a free-standing (10-10) film of 6 cation layers cut from wurtzite (P63mc) ZnO, 2×1 cell, bare, doped with 1 In for Zn and 1 N for O per 34 Å² cell, dopants in the middle layers
functional: r²SCAN+rVV10
remark: not checked against measurements
mean change on doping in the bond vectors of cation layer 1, counted from the surface, mean of both faces: 0.01 Å
mean change on doping in the bond vectors of cation layer 2, counted from the surface, mean of both faces: 0.02 Å
mean change on doping in the bond vectors of cation layer 3, counted from the surface, mean of both faces: 0.09 Å

t-Hf0.5Zr0.5O2 (101) slab in vacuum (P42/nmc, 6 cation layers), indexed on a 3.6 × 3.6 × 5.2 Å cell, Hf and Zr in alternate planes, with 2 H2O taken up on each face, doped with 1 La for Hf and 1 interstitial H per 45 Å² cell, dopants in the middle layers
functional: r²SCAN+rVV10
remark: not checked against measurements; sensitive to the arrangement of H
dopant-induced mean bond-vector change of cation layer 1 (layers counted from the face with the higher vacuum level prior to doping): 0.09 Å
dopant-induced mean bond-vector change of cation layer 2 (layers counted from the face with the higher vacuum level prior to doping): 0.17 Å
dopant-induced mean bond-vector change of cation layer 3 (layers counted from the face with the higher vacuum level prior to doping): 0.25 Å
dopant-induced mean bond-vector change of cation layer 4 (layers counted from the face with the higher vacuum level prior to doping): 0.39 Å
dopant-induced mean bond-vector change of cation layer 5 (layers counted from the face with the higher vacuum level prior to doping): 0.17 Å
dopant-induced mean bond-vector change of cation layer 6 (layers counted from the face with the higher vacuum level prior to doping): 0.12 Å

a free-standing (111) film of 6 cation layers cut from monoclinic (P21/c) ZrO2, bare, doped with 1 Si for Zr per 49 Å² cell, dopants in the middle layers
functional: r²SCAN+rVV10
remark: not checked against measurements
mean change on doping in the bond vectors of cation layer 1, counted from the surface, mean of both faces: 0.04 Å
mean change on doping in the bond vectors of cation layer 2, counted from the surface, mean of both faces: 0.12 Å
mean change on doping in the bond vectors of cation layer 3, counted from the surface, mean of both faces: 0.29 Å

P-3m1 hexagonal La2O3 (0001) film, free-standing, 6 cation layers, subsurface-doped with 1 Sc for La per 53 Å² cell (second cation layer), 2×2, clean, cell for indices 3.9 × 3.9 × 6.1 Å
functional: r²SCAN+rVV10
remark: not checked against measurements
mean Δ bond vector, doped vs undoped, in cation layer 1 from the dopant-side face: 0.40 Å
mean Δ bond vector, doped vs undoped, in cation layer 2 from the dopant-side face: 0.37 Å
mean Δ bond vector, doped vs undoped, in cation layer 3 from the dopant-side face: 0.12 Å
mean Δ bond vector, doped vs undoped, in cation layer 4 from the dopant-side face: 0.06 Å
mean Δ bond vector, doped vs undoped, in cation layer 5 from the dopant-side face: 0.04 Å
mean Δ bond vector, doped vs undoped, in cation layer 6 from the dopant-side face: 0.04 Å

t-Hf0.5Zr0.5O2 (101) slab in vacuum (P42/nmc, 6 cation layers), hkl in the 3.6 × 3.6 × 5.2 Å setting, alternating-plane Hf/Zr ordering, unpassivated, 1 Ba-substituted Hf sites and 1 O vacancy per 45 Å² cell, dopants in the first cation layer from the surface
functional: r²SCAN+rVV10
remark: not checked against measurements; the doped film is only metastable
mean Δ bond vector, doped vs undoped, in cation layer 1 from the dopant-side face: 0.60 Å
mean Δ bond vector, doped vs undoped, in cation layer 2 from the dopant-side face: 0.27 Å
mean Δ bond vector, doped vs undoped, in cation layer 3 from the dopant-side face: 0.10 Å
mean Δ bond vector, doped vs undoped, in cation layer 4 from the dopant-side face: 0.03 Å
mean Δ bond vector, doped vs undoped, in cation layer 5 from the dopant-side face: 0.01 Å
mean Δ bond vector, doped vs undoped, in cation layer 6 from the dopant-side face: 0.02 Å

m-ZrO2 (-111) slab in vacuum (P21/c, 6 cation layers), each face with 2 H2O taken up, 2 La-for-Zr substitution plus 1 O vacancy per 44 Å² cell, subsurface dopants in the second cation layer
functional: r²SCAN+rVV10
remark: not checked against measurements
mean Δ bond vector, doped vs undoped, in cation layer 1 from the dopant-side face: 0.52 Å
mean Δ bond vector, doped vs undoped, in cation layer 2 from the dopant-side face: 0.54 Å
mean Δ bond vector, doped vs undoped, in cation layer 3 from the dopant-side face: 0.18 Å
mean Δ bond vector, doped vs undoped, in cation layer 4 from the dopant-side face: 0.09 Å
mean Δ bond vector, doped vs undoped, in cation layer 5 from the dopant-side face: 0.05 Å
mean Δ bond vector, doped vs undoped, in cation layer 6 from the dopant-side face: 0.03 Å

m-ZrO2 (-111) slab in vacuum (P21/c, 6 cation layers), H2O-covered faces (2 per face), doped with 1 Sr on Zr sites and 1 O vacancy per 44 Å² cell, dopants at the film center
functional: r²SCAN+rVV10
remark: not checked against measurements
mean change on doping in the bond vectors of cation layer 1, counted from the surface, mean of both faces: 0.05 Å
mean change on doping in the bond vectors of cation layer 2, counted from the surface, mean of both faces: 0.09 Å
mean change on doping in the bond vectors of cation layer 3, counted from the surface, mean of both faces: 0.35 Å

a free-standing (-111) film of 6 cation layers cut from monoclinic (P21/c) ZrO2, bare, doped with 2 In for Zr and 1 O vacancy per 44 Å² cell, dopants in the second cation layer
functional: r²SCAN+rVV10
remark: not checked against measurements; includes a move of the O vacancy to the surface
mean Δ bond vector, doped vs undoped, in cation layer 1 from the dopant-side face: 0.82 Å
mean Δ bond vector, doped vs undoped, in cation layer 2 from the dopant-side face: 0.36 Å
mean Δ bond vector, doped vs undoped, in cation layer 3 from the dopant-side face: 0.16 Å
mean Δ bond vector, doped vs undoped, in cation layer 4 from the dopant-side face: 0.09 Å
mean Δ bond vector, doped vs undoped, in cation layer 5 from the dopant-side face: 0.05 Å
mean Δ bond vector, doped vs undoped, in cation layer 6 from the dopant-side face: 0.04 Å